DFT results

When In2AsP (P-4m2) (+2.4% biaxial strain in the (001) plane, other dimensions held) is calculated with r²SCAN, the computed direct band gap is 0.207 eV.
We ran PET-OMat-S (machine-learned potential) on a free-standing 2D crystal of GeBi$_2$S$_2$Te$_2$ (uniaxial strain of +0.8% in the sheet plane, transverse to the shortest primitive vector) and found that its frequency of the lowest Γ-point optical mode (negative values denote imaginary frequencies) is 27.06 1/cm.
When rock-salt LaSb (Fm-3m) (at 2 GPa) is calculated with r²SCAN, the near-Fermi-level density of states (DOS, window half-width ≈ 0.2 eV) is 0.087 states/eV per atom.
When HfWO$_5$ (Pmc2$_1$, No. 26) is calculated with HSEsol, the computed bandgap is 3.40 eV.